DFT results

When a free-standing (001) film of 6 cation layers cut from monoclinic (P21/c) HfO2 (2×1 cell, bare, doped with 2 Sm for Hf and 1 O vacancy per 53 Å² cell, dopants in the middle layers) is calculated with LDA on r²SCAN+rVV10 geometries (remark: not checked against measurements; the doped film is only metastable), the Sm solution energy with bixbyite Sm₂O₃ as source and monoclinic HfO₂ as sink is 0.817 eV per Sm and the magnitude of the doping-induced change in the vacuum-level step is 0.51 eV.